Calculated properties

DFT (r2SCAN) predicts that a Ga atom (bonded to 4 O; 3.83 Å from the defect) at interstitial H (charge -1; as a hydroxyl; nearest metals Ga at 2.3 Å, Ga at 2.5 Å, Ga at 2.5 Å, Ga at 2.9 Å and In at 3.3 Å) in amorphous oxide with a metal composition of In:Ga:Zn = 1:4:1 (remark: not checked against measurements; a learned potential made the glass; metals trap two of the electrons, and in HSE06 such forms are almost never as stable as charge +1; includes a lasting rearrangement of the glass; without the cell's charged background, about 0.2 eV higher per unit of positive charge; with the core hole its sign may differ) has an initial-state contribution to the Ga 1s binding energy shift from the average over Ga atoms in the defect-free film of -0.40 eV and an initial-state Ga 1s core-level shift (CLS) from the same atom's binding energy in the pristine structure of 0.05 eV.
HSE06 ΔSCF on r²SCAN geometries predicts that a Zn atom (neighbours O at 1.93, 1.95 and 1.96 Å; H at 1.73 Å; nearest metal Zn at 3.00 Å; 1.73 Å from the defect) at an O vacancy holding one H (charge -1; as H on metal; the missing O was bonded to 2 In and 2 Zn; nearest metals Zn at 2.0 Å, In at 2.0 Å, Zn at 2.2 Å, In at 2.4 Å and Zn at 3.1 Å) in amorphous oxide with a metal composition of In:Ga:Zn = 5:1:6 (remark: not checked against measurements; a learned potential made the glass; it may ionize in a larger cell; metals trap two of the electrons, and in HSE06 such forms are almost never as stable as charge +1; without the cell's charged background, about 0.2 eV higher per unit of positive charge) has a XPS chemical shift ΔE_b of the Zn 2p level relative to its mean in the defect-free film of 0.03 eV.